Calculated properties

Crystal & Symmetry & Theory & Remark & Mixing energy relative to YScTe and InScTe in the P4/nmm structure [meV/atom] \\
\hline
Y$_{3}$InSc$_{4}$Te$_{4}$ & I4mm & r²SCAN+rVV10 & doubtful: it includes the strain energy of another functional's geometry & 58.45 \\
YInSc$_{2}$Te$_{2}$ & P4mm & LDA & doubtful: it includes the strain energy of another functional's geometry & 49.80 \\